DFT results

rhombohedral C₂Hf₃ [#166], (11-20) surface, thickness t = 6.5 Å by DFT-HSE06 => calculated VBM–CBM gap 0.00 eV
hexagonal InGaO3 [P63/mmc] by DFT (LDA) => calculated VBM–CBM gap 1.51 eV [observed: InGaO3 (β-Ga2O3 type, C2/m): band gap = 3.3 eV (approximate)]
tetragonal InTeZr [#129], Te-site Se, 1 in every 8 substituted by DFT (LDA) => density of electronic states g(E) within roughly 0.4 eV on either side of the Fermi level 0.573 states/eV per atom
OsHBrCl5 [Cm] by DFT (LDA) (remark: doubtful) => formation energy per atom -0.84 eV atom⁻¹
güggenite (Cu₂MgO₃) by DFT-HSE06 (remark: doubtful: it includes the strain energy of another functional's geometry) => formation energy per atom -1.16 eV atom⁻¹
cubic Ba₂O₆ScZr [#225] by MS0 => density of electronic states g(E) within roughly 0.4 eV on either side of the Fermi level 0.683 states/eV per atom
delafossite CuO₂Sc [#166], Cu-site Hf, 1 in every 7 substituted by MACE-MPA-0 (machine-learned potential) => ΔE_sub -1.73 eV
tetragonal Al₃CuRu₂ [#129], neutral C in an interstitial position, supercell size: 24 atoms, reference: pure elements by DFT-PBEsol => E_form 3.23 eV
LaPdSi [I41md] by DFT-PBEsol => formation energy per atom -0.95 eV atom⁻¹
tetragonal TiW₇ [#115], Ti-site Nb, 1 in every 4 substituted by DFT-r2SCAN => ΔE_sub 0.14 eV
PtPd5GeSi2 [Amm2], (010) surface, 22.3 Å film by HSE12s (remark: doubtful: it includes the strain energy of another functional's geometry) => specific surface energy 1.42 J m-2
monoclinic ordered Cd₀.₆Zn₀.₄S₀.₆Te₀.₄ [#8], (010) surface, thickness t = 4.2 Å by DFT-PBEsol => ionisation energy 5.72 eV
Hf2Zr2N3 [C2/m], (110) surface, 9.2 Å film by rev-vdW-DF2 (remark: doubtful: it includes the strain energy of another functional's geometry) => specific surface energy 2.62 J m-2
orthorhombic OSn [#29], two-dimensional structure, 2-layer slab by r2SCAN+rVV10 => average nearest-neighbor distance 2.105 angstrom, distance between the outermost atomic planes 8.239 angstrom, average layer-to-layer distance 5.662 angstrom
monoclinic ordered In₀.₁₂₅Al₀.₈₇₅N [#6], N-site As (site 5 of 8), 1 in every 16 substituted by RS-DDH => calculated max. energy gap near EF 3.169 eV, calculated E_gap (HOMO-LUMO) 3.169 eV
tetragonal CrF₆Nb [#123] by DFT-r2SCAN => density of electronic states g(E) within roughly 0.4 eV on either side of the Fermi level 0.326 states/eV per atom, spin polarisation of the electronic states near the Fermi level -43.89 %, largest single-site spin moment (m_max) 3.142 Bohr magnetons
monoclinic MoReS₃Se [#10], two-dimensional structure, 3-layer slab by DFT (LDA) => density of electronic states g(E) within roughly 0.2 eV on either side of the Fermi level 0.501 states/eV per atom
hexagonal Bi₂Ca₆Pd [#189], (10-10) surface, thickness t = 21.7 Å by DFT-r2SCAN => work function Φ 2.84 eV
tetragonal PdTaZn₂ [#123], (110) surface, thickness t = 4.1 Å by DFT-HSE06 (remark: doubtful: the k-mesh, or the interpolation on it, may be too coarse) => work function Φ 4.26 eV
tetragonal ordered BeZnS₀.₅Te₁.₅ [#115], neutral Te-on-Be antisite defect, supercell size: 32 atoms, reference: pure elements by DFT-PBEsol => E_form 2.87 eV
monoclinic CsMgTe₂Tl [#12] by DFT-PBEsol => volume per atom 39.0 Å³ per atom
C40 CrSi2 [P6222], Er substituting for Cr, 1 in 9 by DFT-PBEsol (remark: doubtful) => net spin magnetisation per cell 2.192 Bohr magnetons, largest single-site spin moment (m_max) 2.620 Bohr magnetons
monoclinic HfSe₄Te [#10], two-dimensional structure, 4-layer slab by DFT (LDA) => electron affinity (EA) 4.96 eV
Ga2MnWO8 [Cmmm], Hg substituting for Ga, 1 in 8 by DFT-PBEsol (remark: doubtful) => calculated max. energy gap near EF 0.279 eV, calculated E_gap (HOMO-LUMO) 0.279 eV
orthorhombic ordered Cd₀.₅Zn₀.₅O [#36], (010) surface, thickness t = 6.3 Å by HSE06+BSE => binding energy of the first direct exciton 0.617 eV, spectral position of the lowest-energy bright exciton 1.030 eV
FeSeS [P213], (001) surface, 5.5 Å film by HSE12 => calculated VBM–CBM gap 3.34 eV
monoclinic PdS₆Ta₂ [#12] by vdW-DF3-opt1 => density of electronic states g(E) within roughly 0.4 eV on either side of the Fermi level 0.150 states/eV per atom
Y3PtAu2In3 [P-62m] by MACE-MPA-0 (machine-learned potential) => bulk elastic modulus 91 GPa
triclinic GaPSSe₃ [#1], S-site Te, 1 in every 6 substituted by DFT-HSE06 => calculated max. energy gap near EF 2.372 eV, calculated E_gap (HOMO-LUMO) 2.372 eV
rhombohedral Fe₉ScW₂ [#166], neutral Fe vacancy (12-fold site), supercell size: 36 atoms, reference: pure elements by SevenNet-l3i5 (machine-learned potential) => E_form 1.00 eV
monoclinic Pb₃S₄Sn [#11], Pb-site Li (site 2 of 3), 1 in every 12 substituted by PET-OMAD-S (machine-learned potential) => ΔE_sub -0.98 eV
monoclinic NbS₈W₃ [#6], two-dimensional structure, 2-layer slab by rev-vdW-DF2 => density of electronic states g(E) within roughly 0.2 eV on either side of the Fermi level 0.284 states/eV per atom